Simulation summary

formula  symmetry  system  method  remark  result
NaMn3O6  C2/m  (010) surface, 16.9 Å film  r²SCAN  -  maximum spin magnetic moment on a single atom 3.356 μ_B
PaCl4  I41/amd, no. 141  -  LDA+SOC  -  maximum spin magnetic moment on a single atom 0.381 μ_B; highest atom-resolved orbital moment mL in absolute value 0.982 μ_B
CoFCl  P21/m  -  LDA+U  -  maximum spin magnetic moment on a single atom 2.509 μ_B
(0 0 1)-oriented ZrCuF6 surface  C2/m, no. 12  t_film = 4.1 Å  PBEsol  -  maximum spin magnetic moment on a single atom 0.738 μ_B
Rh5CrV2  Amm2, no. 38  -  r²SCAN  not the ground state; doubtful: two programs disagree under PBEsol  maximum spin magnetic moment on a single atom 2.805 μ_B
IrBa3O6  C2/m, no. 12  -  r²SCAN  not the ground state  maximum spin magnetic moment on a single atom 1.387 μ_B
(1 1 0)-oriented AlCoVTi surface  F-43m, no. 216  t_film = 10.5 Å  r2SCAN+rVV10  -  maximum spin magnetic moment on a single atom 2.353 μ_B
(1 1 0)-oriented AlAu2Ti surface  P4/mmm, no. 123  t_film = 4.3 Å  PBEsol  -  maximum spin magnetic moment on a single atom 0.862 μ_B
V3BaO8  P21/m, no. 11  -  r2SCAN+D3(BJ)  -  maximum spin magnetic moment on a single atom 0.704 μ_B
(1 0 0)-oriented NiAgO2 surface  C2/m, no. 12  t_film = 15.6 Å  r²SCAN  -  maximum spin magnetic moment on a single atom 0.827 μ_B
LaAl3O6  C2/c  Hf substituting for La, 1 in 4  HSE06  doubtful: differences from other cells or methods may come from unequal k-meshes, smearings or other settings  maximum spin magnetic moment on a single atom 0.399 μ_B
(1 0 1)-oriented MnRbP surface  P4/nmm, no. 129  t_film = 14.5 Å  r²SCAN  -  maximum spin magnetic moment on a single atom 2.997 μ_B